Computed values

At the HSE06 level, F on N's site next to interstitial H in wurtzite GaN in P63mc (net spin 0 μB at charge +3 and 1 μB at charge +2) (remark: one charge is never the lowest (negative U); the pair isn't bound at some charges; such values missed their lab check) shows a relaxation energy (charge +3, from the geometry of charge +2) of 1.22 eV.
At the LAK with a full core hole on r2SCAN geometries level, an O atom (neighbours Ga at 1.84 Å (which has 4 O), Ga at 1.87 Å (4 O), Ga at 1.88 Å (4 O)) in amorphous gallium-zinc oxide (2:1 Ga:Zn) (sample 1, generated by quenching, no defect introduced, smeared by 1 eV, energy axis anchored to the peak position measured for ZnO) (remark: not checked against measurements; a learned potential made the glass) shows a peak cross-section of the O K-edge absorption (1st of 3 peaks) of 1.34 Mb, a peak cross-section of the O K-edge absorption (2nd of 3 peaks) of 1.09 Mb and a peak cross-section of the O K-edge absorption (3rd of 3 peaks) of 0.45 Mb.
According to RPBE//rev-vdW-DF2, (CH₃)₂NNH₂* → N(CH₃)₂* + NH₂* on NH/Ru(0001) (NH precoverage = 9.8 nm⁻²) (periodic surface cell of 1.02 square nanometres) (remark: the layer rearranges into a higher form than its reference, and a lower one may exist; any barrier to entering the layer is left out) has an energy of the transition state relative to the gas-phase reactant of 1.78 eV.
At the LAK on r2SCAN geometries level, an O atom (bonded to 1 In, 1 Ga and 2 Zn; 2.91 Å from the defect) at an O vacancy (charge 0; the missing O was bonded to 3 In and 1 Zn; nearest metals In at 1.9 Å, Zn at 2.3 Å, In at 2.4 Å, In at 2.5 Å and Zn at 2.8 Å) in amorphous mixed oxide of indium, gallium and zinc in the atomic proportions 2:1:3 (remark: such values missed their lab check; a learned potential made the glass; it may ionize in a larger cell) shows a quadrupole coupling C_Q of ¹⁷O of -2.18 MHz.
According to rev-vdW-DF2, the band of the bend of IrH bonded to 9 Ir and Si (mixed with the rock of SiH2 bonded to three Ir; symmetric Ir-Si stretch of SiH2 bonded to three Ir; 2 modes per cell) at the reacting site before the step SiH3* → SiH2* + H* (earlier: SiH4 dissociates at its bond to H) on bare Ir(111) (1.0 nm² cell) (remark: not checked against measurements; one H had left the Si atom beforehand, which the equation doesn't show) has an infrared intensity (per cell, field normal to the surface) of 1.9 km/mol.
According to harmonic transition-state theory on optB88-vdW//rev-vdW-DF2, the reaction SiI2OCH(CH2N(CH3)2)(CH3)* → dmap* + SiI2* on Ni/Si-terminated NiSi(010) (axes b < a < c) (dmap: 1-dimethylamino-2-propoxide) (remark: the same calculation in rev-vdW-DF2 missed its lab check on barriers; the surface itself rearranges) has a log10 of the forward rate constant in s⁻¹ (200 °C) of 8.5, a log10 of the forward rate constant in s⁻¹ (300 °C) of 9.2, a log10 of the forward rate constant in s⁻¹ (400 °C) of 9.7 and a log10 of the backward rate constant in s⁻¹ (300 °C, per site at unit coverages) of 4.2.
According to ωB97X-D3(BJ), the reactant adduct in the vapor-phase ligand-exchange step SnCl₂ + AlH(CH₃)₂ → SnHCl + Al(CH₃)₂Cl (spin multiplicity 1) has a Al-Cl distance (bond that the reaction forms) of 2.28 Å and a Al-Cl Mayer bond order (bond that the reaction forms) of 0.67.
At the r²SCAN level, Au in Fm-3m (in tension along [100], other stresses relaxed) (remark: past the first instability in r2SCAN) shows a distance between the Au-Au neighbours that the load stretches most (at 7.5% tensile strain) of 2.987 Å.
At the r²SCAN level, an O atom (bonded to 3 In; 2.56 Å from the defect) at an O vacancy holding one H (charge +1; as H on metal; the missing O was bonded to 4 In and 1 Zn; nearest metals Zn at 2.1 Å, In at 2.3 Å, In at 2.3 Å, In at 2.5 Å and In at 2.7 Å) in amorphous indium-zinc oxide (2:1 In:Zn) (remark: not checked against measurements; a learned potential made the glass; without the cell's charged background, about 0.2 eV higher per unit of positive charge; with the core hole its sign may differ) shows an initial-state O 1s binding-energy shift (relative to its element's mean in the defect-free film) of 0.41 eV and an initial-state O 1s binding-energy shift (relative to the same atom without the defect) of 0.24 eV.
At the rev-vdW-DF2//r2SCAN+rVV10 level, the reaction Ca* + 2 F* + 2 HBr(g) → Ca vacancy + CaBr2(g) + 2 HF(g) at a top Ca atom (originally bonded to 7 F) on CaF2(111) (1.52 nm² cell) (remark: r2SCAN+rVV10 missed its lab check on which materials etch) shows an overall reaction energy per atom removed of 5.50 eV.
At the ωB97M-V//ωB97X-D3(BJ) level, the gas-phase dissociation Mn2(CO)10⁺ → Mn(CO)5⁺ + Mn(CO)5 (remark: not checked against measurements; far from the other functionals; the double hybrid and the other functionals disagree) shows a dissociation energy at 0 K of 1.23 eV.
According to PW6B95-D3(BJ)//ωB97X-D3(BJ), the gas-phase ligand exchange BH(CH3)2 + SiH4 → BH2CH3 + SiH3CH3 (remark: not checked against measurements) has an activation enthalpy at 298 K (from separated reactants, singlet path) of 84.3 kJ/mol.
At the r2SCAN+rVV10 level, GaN:Mg,W (12.5 and 4.17 cat%, respectively), layered hexagonal structure with the layers fixed flat (no applied stress, one SQS realization with cell contents Ga₄₀Mg₆W₂N₄₈) (remark: not checked against measurements) shows a lattice constant a of 3.342 Å and a lattice constant c of 4.641 Å.
According to HSE06 (partly with r2SCAN force constants) + T-matrix and Boltzmann transport, As on Te's site in ZnTe in F-43m (charge -1, no free-carrier scattering, 1e20 defects/cm³) (remark: the same calculation in r2SCAN missed its lab check on dopants that give free carriers; the defect's scattering is probably a little low) has a lattice thermal conductivity at 300 K (free paths limited by boundaries to 20 nm) of 2.73 W/(m K), a lattice thermal conductivity at 300 K (free paths limited by boundaries to 100 nm) of 5.73 W/(m K) and a lattice thermal conductivity at 300 K (free paths limited by boundaries to 1000 nm) of 11.3 W/(m K).
According to PBEsol ΔSCF on r2SCAN+rVV10 geometries, a Ti atom (bonded to 4 Cl, and to O of the surface) of intact adsorbed TiCl4 on bare monoclinic ZrO2(-111) (coverage 0.75 per nm²) (remark: not checked against measurements; less sure, as electrons probably drifted into a level that the hole pulls down; less sure for a transition metal in a compound) has a core-level Ti 2p3/2 binding-energy shift (relative to Ti bonded to 4 Cl in gaseous TiCl4) of -1.75 eV.
According to HSE06 on r2SCAN geometries, a Zn atom (neighbours O at 1.94, 1.95 and 1.97 Å; H at 1.79 Å; nearest metal Zn at 3.04 Å; 1.79 Å from the defect) at an O vacancy holding one H (charge 0; as H on metal; the missing O was bonded to 1 Ga and 3 Zn; nearest metals Zn at 1.6 Å, Ga at 1.9 Å, Zn at 2.3 Å, Zn at 2.3 Å and Ga at 3.2 Å) in amorphous gallium-zinc oxide (1:5 Ga:Zn) (remark: a learned potential made the glass; it may ionize in a larger cell; this form is never the stable one in HSE06) has a net s spin on the atom (in its PAW sphere) of 0.008 electrons, a net p spin on the atom (in its PAW sphere) of 0.014 electrons and a net d spin on the atom (in its PAW sphere) of 0.008 electrons.